Calculated properties

α-cristobalite SiO2(101) with a single-silanol density of 4.9 nm⁻², band of the rock of CH3 bonded to Si (the 3rd highest in wavenumber of 3 such; one mode per cell) at the reacting site before the step O-SiMe3* + MgCp2 → O-Mg(C5H5)* + Si(C5H5)Me3 (earlier: SiMe3(NMe2) binds at O-H and loses NMe2 as HNMe2), 1.6 nm² cell; r2SCAN+rVV10 (remark: such values missed their lab check in r2SCAN+rVV10; less sure, as it couples to atoms that were held); harmonic wavenumber 665 cm-1; harmonic wavenumber with D in place of H 501 cm-1